First-principles data

We ran vdW-DF2 on Bi2 In3 S6 Sb1 (space group Cm) and found that its enthalpy of formation is -0.5 eV/atom. When Al2 Ga1 In3 N6 (space group C2) is calculated with r2SCAN+D3(BJ), the enthalpy of formation is -0.7 eV/atom. When In3 Ir1 (space group Pnma) is calculated with PET-OMAD-S (machine-learned potential), the enthalpy of formation is -0.2 eV/atom. When Al1 Ge1 Ta4 (space group I422) is calculated with PET-OMAD-S (machine-learned potential), the enthalpy of formation is -0.3 eV/atom. When Co2 Cu1 Sc4 (space group R-3m) is calculated with DFT (r2SCAN), the enthalpy of formation is -0.2 eV/atom. We ran rev-vdW-DF2 on a sheet of HfZr2NbS8 (space group C2/m) (1 layer) and found that its enthalpy of formation is -1.5 eV/atom. When Cr1 Pt12 V3 (space group Im-3m) is calculated with DFT-LDA, the enthalpy of formation is -0.4 eV/atom. When Ge1 Nb1 Sc1 (space group I4/mmm) is calculated with r2SCAN+SOC, the enthalpy of formation is -0.7 eV/atom.